{"compound": "CsNi(SeO4)2", "space_group": "R-3", "method": "HSE06 hybrid DFT", "calculated band gap [eV]": 2.26}
{"compound": "Ca3ScSe4", "space_group": "P4/mmm, #123", "method": "r2SCAN meta-GGA", "avg. Bader vol. (Ca) [Å3]": 13.4, "avg. Bader vol. (Sc) [Å3]": 12.9, "avg. Bader vol. (Se) [Å3]": 35.6}
{"compound": "SrScH5", "space_group": "C2/c, #15", "method": "r2SCAN meta-GGA", "enthalpy of formation [eV atom⁻¹]": -0.60}
{"compound": "FePd2Au", "space_group": "P4/mmm", "method": "r2SCAN meta-GGA", "unscreened Drude plasma energy [eV]": 3.14, "first (lowest) plasmon energy [eV]": 21.71, "plasmonic quality factor −ε1/ε2 at 633 nm": 0.40, "percentage of solar radiation absorbed by an opaque slab [%]": 32, "visible transmittance T_vis at a film thickness of 10 nm [%]": 16, "absorptive part ε2 of the interband dielectric function averaged from 800 to 2500 nm": 60}
{"compound": "SrBr2·2H2O", "space_group": "C2/c, #15", "method": "r2SCAN meta-GGA", "enthalpy of formation [eV atom⁻¹]": -1.53, "observed": "SrBr2(H2O)2 (phase not stated): formation enthalpy -1330 kJ/mol (single crystal)"}
{"compound": "Mg2AgGe2", "space_group": "P4/mbm, #127", "method": "r2SCAN meta-GGA", "colour parameter L*": 76, "CIE 1976 a* coordinate": 3, "b* coordinate in CIELAB colour space": -7, "C*ab": 8}
{"compound": "BaSr2CuF8", "space_group": "P-1, #2", "method": "r2SCAN+U", "local magnetic moment on Cu [μB]": 0.79}
{"compound": "CuNiTeO6", "space_group": "P4_2nm, #102", "method": "r2SCAN+U shifted to the HSE06 gap", "calculated E_onset − Eg [eV]": 0.02, "direct absorption edge (α = 10 μm⁻¹) [eV]": 1.95, "absorption coefficient at 589 nm from direct transitions [per μm]": 41, "ideal PCE at 0.5 μm absorber thickness (direct transitions only) [%]": 31.3}